Simulation summary

Calculations on orthorhombic Mg5In2 [Ibam] (r2SCAN-relaxed structure, c < a < b) with HSE06 + Boltzmann transport with a constant mean free path (remark: the same calculation in r2SCAN missed its lab check) yield a 295 K Hall concentration (unsigned, from the mean Hall coefficient) of 7.90 ×10²² cm⁻³ and a Hall mobility per nanometre of carrier mean free path (T = 295 K) of 0.496 cm²/Vs.
With r2SCAN + Boltzmann transport with a constant mean free path, we obtain for tetragonal Pt5SnP [P4/mmm] (structure optimized with r2SCAN) (remark: this method missed its lab check; the lattice has imaginary phonons at 295 K in one or more functionals) a 295 K Hall concentration (unsigned, from the mean Hall coefficient) of 2.24 ×10²² cm⁻³ and a Hall mobility per nanometre of carrier mean free path (T = 295 K) of 1.64 cm²/Vs.
With r2SCAN + Boltzmann transport with a constant mean free path, we obtain for hexagonal ZrRuAs (structure optimized with r2SCAN) (remark: this method missed its lab check; so anisotropic that a polycrystal's value can lie far from the mean) a 295 K Hall concentration (unsigned, from the mean Hall coefficient) of 0.927 ×10²² cm⁻³ and a Hall mobility per nanometre of carrier mean free path (T = 295 K) of 4.20 cm²/Vs.
With LAK + Boltzmann transport with a constant mean free path, we obtain for hexagonal LuRhSn [P-62m] (structure optimized with r2SCAN) (remark: the same calculation in r2SCAN missed its lab check) a 295 K Hall concentration (unsigned, from the mean Hall coefficient) of 1.74 ×10²² cm⁻³ and a Hall mobility per nanometre of carrier mean free path (T = 295 K) of 2.05 cm²/Vs.
Calculations on CaPdSi [P21/c] (r2SCAN structure, axes b < a < c) with HSE06 + Boltzmann transport with a constant mean free path (remark: the same calculation in r2SCAN missed its lab check) yield a 295 K Hall concentration (unsigned, from the mean Hall coefficient) of 6.07 ×10²² cm⁻³ and a Hall mobility per nanometre of carrier mean free path (T = 295 K) of 0.357 cm²/Vs.
Calculations on monoclinic Pd13Ga5 [C2/m] (r2SCAN-relaxed structure, b < c < a) with r2SCAN + Boltzmann transport with a constant mean free path (remark: this method missed its lab check) yield a 295 K Hall concentration (unsigned, from the mean Hall coefficient) of 2.83 ×10²² cm⁻³ and a Hall mobility per nanometre of carrier mean free path (T = 295 K) of 1.01 cm²/Vs.
With r2SCAN + Boltzmann transport with a constant mean free path, we obtain for trigonal Cu2Al3 [P-3m1] (structure optimized with r2SCAN) (remark: this method missed its lab check) a 295 K Hall concentration (unsigned, from the mean Hall coefficient) of 2.27 ×10²² cm⁻³ and a Hall mobility per nanometre of carrier mean free path (T = 295 K) of 1.97 cm²/Vs.
Calculations on orthorhombic LiSr2Ge3 [Fddd] (relaxed using the r2SCAN functional, a the shortest axis and c the longest) with PBEsol + Boltzmann transport with a constant mean free path (remark: the same calculation in r2SCAN missed its lab check; so anisotropic that a polycrystal's value can lie far from the mean) yield a 295 K Hall concentration (unsigned, from the mean Hall coefficient) of 0.467 ×10²² cm⁻³ and a Hall mobility per nanometre of carrier mean free path (T = 295 K) of 1.20 cm²/Vs.
With HSE06 + Boltzmann transport with a constant mean free path, we obtain for orthorhombic TiPdSi [Pnma] (r2SCAN-optimized geometry with lattice parameters b < a < c) (remark: the same calculation in r2SCAN missed its lab check) a 295 K Hall concentration (unsigned, from the mean Hall coefficient) of 0.0854 ×10²² cm⁻³ and a Hall mobility per nanometre of carrier mean free path (T = 295 K) of 5.51 cm²/Vs.
With HSE06 + Boltzmann transport with a constant mean free path, we obtain for orthorhombic La3Pd5Si [Imma] (geometry optimized at the r²SCAN level, axis convention a < c < b) (remark: the same calculation in r2SCAN missed its lab check) a 295 K Hall concentration (unsigned, from the mean Hall coefficient) of 1.05 ×10²² cm⁻³ and a Hall mobility per nanometre of carrier mean free path (T = 295 K) of 1.93 cm²/Vs.
Calculations on monoclinic IrTe2 [C2/m] (r2SCAN-relaxed structure, b < c < a) with r2SCAN + spin-orbit coupling + Boltzmann transport with a constant mean free path (remark: the same calculation in r2SCAN missed its lab check; so anisotropic that a polycrystal's value can lie far from the mean) yield a 295 K Hall concentration (unsigned, from the mean Hall coefficient) of 1.48 ×10²² cm⁻³ and a Hall mobility per nanometre of carrier mean free path (T = 295 K) of 0.720 cm²/Vs.
Calculations on LiTi3S6 [P-3m1] (r2SCAN structure) with HSE06 + Boltzmann transport with a constant mean free path (remark: the same calculation in r2SCAN missed its lab check; without dispersion, so weakly bound layers or chains may lie too far apart; so anisotropic that a polycrystal's value can lie far from the mean; numerically unsure, as it hardly conducts in one direction) yield a 295 K Hall concentration (unsigned, from the mean Hall coefficient) of 0.791 ×10²² cm⁻³.
With r2SCAN + spin-orbit coupling + Boltzmann transport with a constant mean free path, we obtain for orthorhombic CoSb2 (r2SCAN-relaxed structure, c < a < b) (remark: the same calculation in r2SCAN missed its lab check; so anisotropic that a polycrystal's value can lie far from the mean) a 295 K Hall concentration (unsigned, from the mean Hall coefficient) of 0.800 ×10²² cm⁻³ and a Hall mobility per nanometre of carrier mean free path (T = 295 K) of 2.88 cm²/Vs.
Calculations on rutile NbO2 (structure optimized with r2SCAN) with HSE06 + Boltzmann transport with a constant mean free path (remark: the same calculation in r2SCAN missed its lab check; the lattice has imaginary phonons at 295 K in one or more functionals; so anisotropic that a polycrystal's value can lie far from the mean) yield a 295 K Hall concentration (unsigned, from the mean Hall coefficient) of 0.848 ×10²² cm⁻³ and a Hall mobility per nanometre of carrier mean free path (T = 295 K) of 5.11 cm²/Vs.
Calculations on parkerite-type Rh3Bi2S2 (structure relaxed with r2SCAN, axes chosen so that a > b > c) with PBEsol + Boltzmann transport with a constant mean free path (remark: the same calculation in r2SCAN missed its lab check; so anisotropic that a polycrystal's value can lie far from the mean) yield a 295 K Hall concentration (unsigned, from the mean Hall coefficient) of 1.81 ×10²² cm⁻³ and a Hall mobility per nanometre of carrier mean free path (T = 295 K) of 1.03 cm²/Vs.
Calculations on orthorhombic Ba3Ge5 [Cmcm] (r2SCAN-optimized geometry with lattice parameters b < a < c) with LAK + Boltzmann transport with a constant mean free path (remark: the same calculation in r2SCAN missed its lab check) yield a 295 K Hall concentration (unsigned, from the mean Hall coefficient) of 3.08 ×10²² cm⁻³ and a Hall mobility per nanometre of carrier mean free path (T = 295 K) of 0.548 cm²/Vs.
Calculations on monoclinic Sc3OsC4 [C2/m] (r2SCAN-relaxed structure, b < c < a) with HSE06 + Boltzmann transport with a constant mean free path (remark: the same calculation in r2SCAN missed its lab check; may not be converged; so anisotropic that a polycrystal's value can lie far from the mean) yield a 295 K Hall concentration (unsigned, from the mean Hall coefficient) of 2.11 ×10²² cm⁻³ and a Hall mobility per nanometre of carrier mean free path (T = 295 K) of 1.07 cm²/Vs.
Calculations on LaPd2As2 [I4/mmm] (r2SCAN structure) with HSE06 + Boltzmann transport with a constant mean free path (remark: the same calculation in r2SCAN missed its lab check) yield a 295 K Hall concentration (unsigned, from the mean Hall coefficient) of 1.62 ×10²² cm⁻³ and a Hall mobility per nanometre of carrier mean free path (T = 295 K) of 1.99 cm²/Vs.
With HSE06 + Boltzmann transport with a constant mean free path, we obtain for cubic Ba [Fm-3m] (structure optimized with r2SCAN) (remark: the same calculation in r2SCAN missed its lab check; this method found a gap on its coarse mesh, which may be false; the lattice has imaginary phonons at 295 K in one or more functionals) a 295 K Hall concentration (unsigned, from the mean Hall coefficient) of 0.152 ×10²² cm⁻³ and a Hall mobility per nanometre of carrier mean free path (T = 295 K) of 4.52 cm²/Vs.
With PBEsol + Boltzmann transport with a constant mean free path, we obtain for IrIn2 [Fddd] (r2SCAN structure, axes a < b < c) (remark: the same calculation in r2SCAN missed its lab check) a 295 K Hall concentration (unsigned, from the mean Hall coefficient) of 5.17 ×10²² cm⁻³ and a Hall mobility per nanometre of carrier mean free path (T = 295 K) of 0.851 cm²/Vs.
With PBEsol + Boltzmann transport with a constant mean free path, we obtain for hexagonal La10Si8O3 [P6/mmm] (structure optimized with r2SCAN) (remark: the same calculation in r2SCAN missed its lab check) a 295 K Hall concentration (unsigned, from the mean Hall coefficient) of 6.09 ×10²² cm⁻³ and a Hall mobility per nanometre of carrier mean free path (T = 295 K) of 0.312 cm²/Vs.
With PBEsol + Boltzmann transport with a constant mean free path, we obtain for orthorhombic YRuSi [Pnma] (r2SCAN-optimized geometry with lattice parameters b < a < c) (remark: the same calculation in r2SCAN missed its lab check; so anisotropic that a polycrystal's value can lie far from the mean) a 295 K Hall concentration (unsigned, from the mean Hall coefficient) of 1.08 ×10²² cm⁻³ and a Hall mobility per nanometre of carrier mean free path (T = 295 K) of 3.43 cm²/Vs.
Calculations on tetragonal Ca5Ge3 [I4/mcm] (structure optimized with r2SCAN) with r2SCAN + spin-orbit coupling + Boltzmann transport with a constant mean free path (remark: the same calculation in r2SCAN missed its lab check; the structure isn't fully relaxed; its Fermi surface is small, so slight doping could change this greatly) yield a 295 K Hall concentration (unsigned, from the mean Hall coefficient) of 0.418 ×10²² cm⁻³ and a Hall mobility per nanometre of carrier mean free path (T = 295 K) of 0.856 cm²/Vs.
Calculations on orthorhombic Y3Ag3Ga8 [Immm] (relaxed using the r2SCAN functional, a the shortest axis and c the longest) with HSE06 + Boltzmann transport with a constant mean free path (remark: the same calculation in r2SCAN missed its lab check) yield a 295 K Hall concentration (unsigned, from the mean Hall coefficient) of 0.476 ×10²² cm⁻³ and a Hall mobility per nanometre of carrier mean free path (T = 295 K) of 3.82 cm²/Vs.